First-principles data

LAK on r²SCAN geometries run on amorphous InGaZnO4 of low density (5.24 g/cm³), In atom (neighbours O at 2.08, 2.16, 2.17 and 2.20 Å; nearest metal In at 2.93 Å; 2.22 Å from the defect) with the most spin in its sphere at an O vacancy (charge +1; the missing O was bonded to 1 In and 2 Zn; nearest metals Zn at 2.0 Å, In at 2.2 Å, Zn at 2.9 Å, Ga at 3.1 Å and Ga at 3.3 Å) (remark: not checked against measurements; a learned potential made the glass; it may ionize in a larger cell; the isotropic part lacks core polarization; this form is never the stable one in HSE06) finished: isotropic ¹¹⁵In hyperfine coupling = 3382 MHz, principal ¹¹⁵In hyperfine value (smallest in size) = 3336 MHz, principal ¹¹⁵In hyperfine value (middle in size) = 3340 MHz, principal ¹¹⁵In hyperfine value (largest in size) = 3471 MHz
rev-vdW-DF2 run on single W-for-Rh substitution in the uppermost atomic plane of Rh(110) finished: height of W above the clean surface's top atoms = -0.10 Å, displacement of W from the lattice site = 0.10 Å, distance from W to the nearest Rh = 2.48 Å, Bader charge of W = 0.90 e, largest displacement of a host atom = 0.08 Å